Relaxed structures from a DFT study of these cases:
- the reaction ZrBr* + F* + HBr(g) → ZrBr2* + HF(g) at a top Zr atom (originally bonded to 6 F; already out on the surface, 6.4 Å from its lattice site) on fluorinated monoclinic ZrO2(-111), with 18.0 F per nm²
- the reaction ZrBr2* + 2 F* → Zr vacancy + ZrF2Br2(g) at a top Zr atom (originally bonded to 6 F; already out on the surface, 6.4 Å from its lattice site) on fluorinated monoclinic ZrO2(-111), with 18.0 F per nm²
- the reaction Zr* + 4 F* → Zr vacancy + ZrF4(g) at a top Zr atom (originally bonded to 6 F; already out on the surface, 6.4 Å from its lattice site) on fluorinated monoclinic ZrO2(-111), with 18.0 F per nm²
- the reaction Zr* + 4 F* + 2 HBr(g) → Zr vacancy + ZrF2Br2(g) + 2 HF(g) at a top Zr atom (originally bonded to 6 F; already out on the surface, 6.4 Å from its lattice site) on fluorinated monoclinic ZrO2(-111), with 18.0 F per nm²
- the reaction ZrBr* + F* + SiBr4(g) → ZrBr2* + SiFBr3(g) at a top Zr atom (originally bonded to 6 F; already out on the surface, 6.4 Å from its lattice site) on fluorinated monoclinic ZrO2(-111), with 18.0 F per nm²
- the reaction Zr* + 4 F* + 2 SiBr4(g) → Zr vacancy + ZrF2Br2(g) + 2 SiFBr3(g) at a top Zr atom (originally bonded to 6 F; already out on the surface, 6.4 Å from its lattice site) on fluorinated monoclinic ZrO2(-111), with 18.0 F per nm²
- a top Zr atom (originally bonded to 6 F; already out on the surface, 6.4 Å from its lattice site) carrying 1 Br (the surface has 1 F fewer) on fluorinated monoclinic ZrO2(-111), with 18.0 F per nm²
- a top Zr atom (originally bonded to 6 F; already out on the surface, 6.4 Å from its lattice site) carrying 2 Br (the surface has 2 F fewer) on fluorinated monoclinic ZrO2(-111), with 18.0 F per nm²

They can include metastable forms and reference structures, such as a clean host or a free molecule. Learned potentials proposed many of the starting structures, and made any amorphous part.

A slab (Br2F46O48Zr36), relaxed in r2SCAN+rVV10 with the first 48 atoms held:
132
Lattice="11.9703 0 0 -4.9808 11.1149 0 0 0 30" pbc="T T F"
F 9.416 1.998 6.005
F 3.769 5.708 6.004
F -1.879 9.416 6
F 6.556 1.361 6.582
F 0.907 5.067 6.582
F 7.224 8.771 6.582
F 2.499 2.951 6.812
F 8.819 6.657 6.812
F 3.168 10.36 6.813
F -0.054 2.424 6.918
F 6.268 6.127 6.92
F 0.618 9.832 6.919
F 1.662 0.015 7.116
F 7.983 3.722 7.116
F 2.332 7.427 7.116
F 10.669 0.321 7.457
F 5.018 4.027 7.457
F -0.633 7.733 7.457
Zr 9.733 2.516 7.792
Zr 4.082 6.221 7.793
Zr -1.568 9.925 7.79
O 4.276 0.652 7.855
O -1.375 4.358 7.854
O 4.945 8.062 7.856
Zr 6.382 0.217 8.083
Zr 0.73 3.923 8.081
Zr 7.05 7.628 8.082
Zr 3.832 2.529 8.253
Zr -1.818 6.235 8.253
Zr 4.502 9.94 8.254
F 8.421 0.907 8.529
F 2.77 4.612 8.528
F -2.88 8.319 8.529
Zr 0.496 0.382 8.725
Zr 6.815 4.087 8.724
Zr 1.165 7.793 8.724
F 1.828 2.098 8.913
F 8.149 5.802 8.914
F 2.499 9.507 8.915
O 5.924 2.207 8.965
O 0.273 5.912 8.964
O 6.593 9.617 8.966
O -0.662 2.122 9.224
O 5.658 5.827 9.225
O 0.008 9.533 9.225
O 8.57 3.279 9.473
O 2.92 6.984 9.473
O -2.73 10.69 9.473
O 3.827 2.943 10.207
O -1.818 6.653 10.202
O 4.528 10.383 10.205
O 6.654 0.233 10.504
O 0.975 3.878 10.505
O 7.351 7.654 10.54
O 0.239 0.301 10.834
O 6.553 3.997 10.829
O 0.876 7.728 10.83
Zr 5.555 2.014 11.087
Zr -0.088 5.716 11.123
Zr 6.222 9.421 11.135
O 4.243 0.472 11.324
Zr -0.291 2.343 11.289
Zr 6.026 6.061 11.334
O 4.943 7.861 11.275
O -1.394 4.136 11.378
Zr 0.385 9.773 11.359
O 4.08 5.427 11.535
Zr 2.944 7.229 11.537
Zr -2.68 10.963 11.542
O 9.718 1.736 11.602
Zr 8.607 3.559 11.56
O -1.584 9.148 11.597
Zr 8.431 0.146 11.763
Zr 2.756 3.906 11.797
Zr -2.873 7.561 11.783
O 2.443 9.33 12.035
O 8.064 5.619 12.089
O 1.757 1.893 12.155
O 1.685 5.673 12.154
O 7.287 1.945 12.336
O -3.984 9.398 12.4
O 4.575 2.997 12.667
O -1.187 6.592 12.677
O 5.198 10.343 12.694
F -0.275 2.498 13.41
O 5.923 6.182 13.446
O 0.47 10.139 13.428
O 3.476 7.58 13.573
O 8.745 3.697 13.686
O -2.295 11.091 13.692
O 2.462 3.732 13.935
O -3.255 7.404 13.931
O 8.132 0.027 13.953
F 0.813 7.585 14.021
Zr 2.187 9.159 14.142
Zr 7.738 5.447 14.211
Zr 1.475 1.714 14.26
F 0.104 5.059 14.314
O 0.217 0.099 14.498
Zr 7.778 2.097 14.54
F 6.213 8.744 14.504
F 5.658 1.375 14.611
Zr 4.577 3.341 14.58
Zr -1.122 6.87 14.647
Zr -3.524 9.432 14.604
Zr 5.231 10.736 14.681
O 6.513 3.777 14.781
F 9.831 1.592 15.005
O -1.487 8.828 15.046
Zr 4.772 6.993 15.056
Zr -0.655 10.724 15.193
F 3.374 1.83 15.375
O 4.014 5.124 15.352
F 3.892 9.239 15.411
Zr 1.799 5.124 15.546
F -2.487 5.569 15.488
F 0.961 2.969 15.77
F 6.708 6.253 15.792
F 2.618 7.05 15.843
F 1.119 9.639 15.811
F -2.661 10.781 16.036
F 0.161 6.404 16.244
F 7.637 1.785 16.411
F 7.816 8.742 16.409
F 5.746 10.399 16.646
F 4.737 0.292 16.913
F 5.158 7.765 16.91
F 2.073 4.628 17.324
Zr 6.483 8.995 18.178
Br -4.023 10.804 19.086
Br 7.488 6.926 19.166
F 4.936 9.276 19.202

A slab (Br2F46O48Zr36), relaxed in r2SCAN+rVV10 with the first 48 atoms held:
132
Lattice="11.9703 0 0 -4.9808 11.1149 0 0 0 30" pbc="T T F"
F 9.416 1.998 6.005
F 3.769 5.708 6.004
F -1.879 9.416 6
F 6.556 1.361 6.582
F 0.907 5.067 6.582
F 7.224 8.771 6.582
F 2.499 2.951 6.812
F 8.819 6.657 6.812
F 3.168 10.36 6.813
F -0.054 2.424 6.918
F 6.268 6.127 6.92
F 0.618 9.832 6.919
F 1.662 0.015 7.116
F 7.983 3.722 7.116
F 2.332 7.427 7.116
F 10.669 0.321 7.457
F 5.018 4.027 7.457
F -0.633 7.733 7.457
Zr 9.733 2.516 7.792
Zr 4.082 6.221 7.793
Zr -1.568 9.925 7.79
O 4.276 0.652 7.855
O -1.375 4.358 7.854
O 4.945 8.062 7.856
Zr 6.382 0.217 8.083
Zr 0.73 3.923 8.081
Zr 7.05 7.628 8.082
Zr 3.832 2.529 8.253
Zr -1.818 6.235 8.253
Zr 4.502 9.94 8.254
F 8.421 0.907 8.529
F 2.77 4.612 8.528
F -2.88 8.319 8.529
Zr 0.496 0.382 8.725
Zr 6.815 4.087 8.724
Zr 1.165 7.793 8.724
F 1.828 2.098 8.913
F 8.149 5.802 8.914
F 2.499 9.507 8.915
O 5.924 2.207 8.965
O 0.273 5.912 8.964
O 6.593 9.617 8.966
O -0.662 2.122 9.224
O 5.658 5.827 9.225
O 0.008 9.533 9.225
O 8.57 3.279 9.473
O 2.92 6.984 9.473
O -2.73 10.69 9.473
O 3.819 2.942 10.202
O -1.811 6.672 10.2
O 4.514 10.371 10.21
O 6.642 0.213 10.475
O 0.968 3.886 10.504
O 7.353 7.663 10.554
O 0.236 0.303 10.832
O 6.556 4.001 10.836
O 0.876 7.732 10.809
Zr 5.552 2.019 11.088
Zr -0.099 5.713 11.128
Zr 6.22 9.431 11.143
O 4.253 0.464 11.338
Zr -0.298 2.349 11.286
Zr 6.036 6.064 11.339
O 4.943 7.867 11.263
Zr 0.37 9.762 11.262
O -1.404 4.139 11.386
O 4.083 5.444 11.537
Zr 2.95 7.235 11.533
O 9.713 1.727 11.592
Zr 8.597 3.542 11.587
O -1.563 9.169 11.626
Zr -2.685 10.99 11.567
Zr 8.423 0.146 11.778
Zr 2.762 3.914 11.8
Zr -2.872 7.57 11.794
O 1.732 1.909 12.147
O 8.086 5.628 12.094
O 1.691 5.69 12.145
O 2.364 9.339 12.086
O 7.27 1.903 12.312
O -3.964 9.428 12.403
O 4.571 3.016 12.64
O -1.191 6.609 12.668
O 5.179 10.344 12.699
F -0.293 2.547 13.408
O 5.95 6.198 13.444
F 0.436 10.217 13.414
O 3.535 7.612 13.561
O 2.686 0.072 13.726
O 8.649 3.646 13.686
O 2.463 3.714 13.929
O -3.233 7.439 13.94
F 0.764 7.746 13.896
O 3.097 11.089 13.959
Zr 7.763 5.428 14.215
Zr 2.27 9.121 14.19
Zr 1.444 1.765 14.271
F 0.155 5.166 14.278
O 0.204 0.132 14.489
F 6.234 8.767 14.511
Zr 7.592 2.045 14.614
Zr 4.581 3.252 14.584
Zr -1.119 6.964 14.634
Zr -3.499 9.473 14.614
O 5.554 1.397 14.732
Zr 5.236 10.755 14.692
O 6.475 3.832 14.818
F 9.76 1.577 14.949
O -1.459 8.94 14.997
Zr 4.813 6.945 15.059
O 3.983 5.132 15.371
F -2.439 5.581 15.438
Zr -0.68 10.93 15.366
F 3.918 9.243 15.453
F 3.234 1.905 15.554
Zr 1.804 5.13 15.553
F 2.558 7.129 15.739
F 1.104 9.766 15.747
F 0.898 3.074 15.761
F 6.745 6.265 15.795
F -2.718 10.823 16.08
F 0.16 6.497 16.209
F 7.846 8.741 16.411
F 7.717 1.797 16.493
F 5.777 10.404 16.649
F 5.167 7.737 16.907
F 4.567 0.173 17.188
F 2.017 4.727 17.364
Zr 6.505 8.979 18.172
Br -4.018 10.774 19.128
Br 7.498 6.906 19.162
F 4.942 9.255 19.174

A slab (Br2F46O48Zr36), relaxed in r2SCAN+rVV10 with the first 48 atoms held:
132
Lattice="11.9703 0 0 -4.9808 11.1149 0 0 0 30" pbc="T T F"
F 9.416 1.998 6.005
F 3.769 5.708 6.004
F -1.879 9.416 6
F 6.556 1.361 6.582
F 0.907 5.067 6.582
F 7.224 8.771 6.582
F 2.499 2.951 6.812
F 8.819 6.657 6.812
F 3.168 10.36 6.813
F -0.054 2.424 6.918
F 6.268 6.127 6.92
F 0.618 9.832 6.919
F 1.662 0.015 7.116
F 7.983 3.722 7.116
F 2.332 7.427 7.116
F 10.669 0.321 7.457
F 5.018 4.027 7.457
F -0.633 7.733 7.457
Zr 9.733 2.516 7.792
Zr 4.082 6.221 7.793
Zr -1.568 9.925 7.79
O 4.276 0.652 7.855
O -1.375 4.358 7.854
O 4.945 8.062 7.856
Zr 6.382 0.217 8.083
Zr 0.73 3.923 8.081
Zr 7.05 7.628 8.082
Zr 3.832 2.529 8.253
Zr -1.818 6.235 8.253
Zr 4.502 9.94 8.254
F 8.421 0.907 8.529
F 2.77 4.612 8.528
F -2.88 8.319 8.529
Zr 0.496 0.382 8.725
Zr 6.815 4.087 8.724
Zr 1.165 7.793 8.724
F 1.828 2.098 8.913
F 8.149 5.802 8.914
F 2.499 9.507 8.915
O 5.924 2.207 8.965
O 0.273 5.912 8.964
O 6.593 9.617 8.966
O -0.662 2.122 9.224
O 5.658 5.827 9.225
O 0.008 9.533 9.225
O 8.57 3.279 9.473
O 2.92 6.984 9.473
O -2.73 10.69 9.473
O 3.821 2.94 10.203
O -1.811 6.675 10.198
O 4.513 10.372 10.211
O 6.645 0.212 10.478
O 0.967 3.887 10.504
O 7.353 7.664 10.551
O 0.235 0.304 10.83
O 6.558 4 10.838
O 0.875 7.733 10.809
Zr 5.555 2.018 11.088
Zr -0.101 5.714 11.129
Zr 6.22 9.432 11.141
O 4.254 0.464 11.336
Zr -0.299 2.349 11.287
Zr 6.033 6.064 11.339
O 4.944 7.867 11.259
Zr 0.372 9.761 11.265
O -1.406 4.139 11.385
O 4.081 5.443 11.531
Zr 2.949 7.235 11.531
O 9.713 1.726 11.597
Zr 8.597 3.541 11.589
O -1.562 9.171 11.63
Zr -2.685 10.993 11.563
Zr 8.425 0.14 11.787
Zr 2.761 3.914 11.797
Zr -2.875 7.573 11.789
O 1.734 1.908 12.144
O 8.082 5.635 12.096
O 1.691 5.691 12.144
O 2.365 9.337 12.091
O 7.272 1.895 12.32
O -3.967 9.432 12.4
O 4.579 3.023 12.641
O -1.204 6.604 12.663
O 5.183 10.342 12.702
F -0.283 2.556 13.407
O 5.94 6.185 13.447
F 0.444 10.234 13.417
O 3.547 7.612 13.548
O 2.689 0.073 13.719
O 8.634 3.654 13.683
O 2.458 3.712 13.922
O -3.234 7.452 13.942
F 0.739 7.768 13.858
O 3.102 11.07 13.98
Zr 7.754 5.44 14.215
Zr 2.272 9.105 14.196
Zr 1.451 1.766 14.272
F 0.143 5.172 14.263
O 0.204 0.136 14.492
F 6.236 8.771 14.542
Zr 7.593 2.051 14.617
Zr 4.587 3.268 14.582
Zr -1.128 6.972 14.628
Zr -3.488 9.487 14.608
O 5.562 1.411 14.728
Zr 5.236 10.755 14.697
F 9.765 1.586 14.906
O 6.479 3.847 14.858
O -1.457 8.949 15.002
Zr 4.8 6.953 15.067
O 3.961 5.15 15.343
F -2.447 5.585 15.432
Zr -0.666 10.938 15.361
F 3.247 1.922 15.547
Zr 1.787 5.127 15.539
F 3.957 9.193 15.454
F 2.483 7.147 15.665
F 0.899 3.08 15.762
F 6.759 6.355 15.779
F 1.109 9.759 15.75
F -2.692 10.856 16.066
F 0.132 6.489 16.204
F 7.838 8.857 16.433
F 7.745 1.766 16.489
F 5.738 10.502 16.678
F 4.594 0.182 17.181
F 2.016 4.761 17.355
Br 4.877 7.483 17.712
Zr 6.832 9.507 18.317
F -4.122 11.095 18.351
Br 8.326 7.878 19.501
F 5.545 9.966 19.61
